Computed values

monoclinic HfO2, Ni interstitial (Ni_i), net spin moment: 0 μB for charge +2, 1 μB for charge +1 by HISS (remark: a lower electronic state was found; such barriers missed their lab check, and real ones can be far lower) => classical thermal barrier for electron capture from the 1D configuration-coordinate model, starting charge state +2 0.64 eV, Marcus activation energy for electron capture by the defect in charge state +2 0.60 eV
α-quartz SiO2 (P3_221), Ge-Na pair (Ge_Si–Na_i), spin state with total moment 1 μB for defect charge 0 and 0 μB for defect charge -1, metastable form of the defect at charge 0 by HSE06 (remark: it has rearranged away from the named sites; one charge is never the lowest (negative U); from an extrapolated curve; such barriers missed their lab check, and real ones can be far lower) => classical h⁺ capture barrier (CCD curve crossing, q_initial = -1) 1.76 eV
beta-Ga2O3 (C2/m), Re substitutional on Ga (ReGa), Ga site in a shell of 6 O, mean radius 2.00 Å, charge states +2 and +1 with net moments of 2 μB and 3 μB respectively by HISS (remark: the carrier changes its orbital on the way; the host also self-traps holes; from an extrapolated curve; such barriers missed their lab check, and real ones can be far lower) => classical h⁺ capture barrier (CCD curve crossing, q_initial = +1) 0.28 eV